Within LDA, Fe6CoPt5 in P4/mmm is found to have a magnetic moment of 1.62 μB per atom.

NaCuCr2F8 in Immm was studied in GGA-PBEsol, where its magnetic moment equals 0.50 μB per atom.